Computed values

ωB97X-D3(BJ) gives the gas-phase formation of WH2Cl3 and HCl from WHCl4 and H2 by protonolysis (remark: a structure keeps a stray imaginary mode) a length of the newly formed W–H bond in the first product of 1.67 Å, a Mayer bond index for the W-H bond formed in the first product of 0.92 and a net atomic charge of W in the first product by Hirshfeld partitioning of 0.44 e.